reduced-density amorphous InGaZnO4 (ρ = 4.75 g cm⁻³), Ga atom (neighbours O at 1.82, 1.85, 1.88 and 1.96 Å; nearest metal In at 2.94 Å; 2.52 Å from the defect) at interstitial H (charge +1; as a hydroxyl; nearest metals Zn at 2.4 Å, Ga at 2.5 Å, Ga at 2.6 Å, In at 2.8 Å and In at 3.0 Å)
functional: r²SCAN
remark: not checked against measurements; a learned potential made the glass; includes a lasting rearrangement of the glass; without the cell's charged background, about 0.2 eV higher per unit of positive charge; with the core hole its sign may differ
Ga 1s XPS binding energy shift (initial-state approximation) referenced to the mean of all Ga sites in the defect-free film: 0.97 eV
initial-state Ga 1s core-level binding energy shift relative to the same atom in the defect-free structure: 0.73 eV

amorphous In-Ga-Zn oxide (In:Ga:Zn = 4:1:1), Ga atom (bonded to 4 O; to 5 O without the defect; 3.37 Å from the defect) at an O vacancy (charge +2; the missing O was bonded to 3 In and 1 Ga; nearest metals Ga at 1.6 Å, In at 2.1 Å, In at 2.5 Å, In at 2.8 Å and In at 3.3 Å)
functional: r²SCAN
remark: not checked against measurements; a learned potential made the glass; without the cell's charged background, about 0.2 eV higher per unit of positive charge; with the core hole its sign may differ
Ga 1s XPS binding energy shift (initial-state approximation) referenced to the mean of all Ga sites in the defect-free film: 0.14 eV
initial-state Ga 1s core-level binding energy shift relative to the same atom in the defect-free structure: 0.02 eV

a-InGaO (In:Ga = 1:5), Ga atom (bonded to 4 O; to 5 O without the defect; 2.35 Å from the defect) at an O vacancy (charge 0; the missing O was bonded to 4 Ga; nearest metals Ga at 1.3 Å, Ga at 1.6 Å, Ga at 2.3 Å, Ga at 2.3 Å and Ga at 3.4 Å)
functional: r²SCAN
remark: not checked against measurements; a learned potential made the glass; with the core hole its sign may differ
Ga 1s XPS binding energy shift (initial-state approximation) referenced to the mean of all Ga sites in the defect-free film: -0.04 eV
initial-state Ga 1s core-level binding energy shift relative to the same atom in the defect-free structure: 0.46 eV

Ga2O3 with an amorphous structure, Ga atom (bonded to 5 O; to 4 O without the defect; 3.36 Å from the defect) at an O vacancy (charge +2; the missing O was bonded to 3 Ga; nearest metals Ga at 2.0 Å, Ga at 2.1 Å, Ga at 2.7 Å, Ga at 3.0 Å and Ga at 3.0 Å)
functional: r²SCAN
remark: not checked against measurements; a learned potential made the glass; without the cell's charged background, about 0.2 eV higher per unit of positive charge; with the core hole its sign may differ
Ga 1s XPS binding energy shift (initial-state approximation) referenced to the mean of all Ga sites in the defect-free film: -0.27 eV
initial-state Ga 1s core-level binding energy shift relative to the same atom in the defect-free structure: 0.06 eV

amorphous mixed oxide of indium, gallium and zinc in the atomic proportions 1:3:2, Ga atom (neighbours O at 1.81, 1.82, 1.87 and 1.91 Å; nearest metal Zn at 3.08 Å; 2.39 Å from the defect) at interstitial H (charge +1; as a hydroxyl; nearest metals Ga at 2.4 Å, Zn at 2.5 Å, Ga at 2.9 Å, In at 3.0 Å and In at 3.0 Å)
functional: r²SCAN
remark: not checked against measurements; a learned potential made the glass; without the cell's charged background, about 0.2 eV higher per unit of positive charge; with the core hole its sign may differ
Ga 1s XPS binding energy shift (initial-state approximation) referenced to the mean of all Ga sites in the defect-free film: 0.46 eV
initial-state Ga 1s core-level binding energy shift relative to the same atom in the defect-free structure: 0.71 eV

amorphous mixed oxide of indium, gallium and zinc in the atomic proportions 2:2:1, Ga atom (bonded to 6 O; to 5 O without the defect; 3.65 Å from the defect) at interstitial H (charge -1; as H on metal; nearest metals Ga at 1.8 Å, In at 2.0 Å, In at 2.7 Å, In at 3.0 Å and Ga at 3.0 Å)
functional: r²SCAN
remark: not checked against measurements; a learned potential made the glass; usually not the lowest form at this charge; without the cell's charged background, about 0.2 eV higher per unit of positive charge; with the core hole its sign may differ
Ga 1s XPS binding energy shift (initial-state approximation) referenced to the mean of all Ga sites in the defect-free film: -0.32 eV
initial-state Ga 1s core-level binding energy shift relative to the same atom in the defect-free structure: -0.34 eV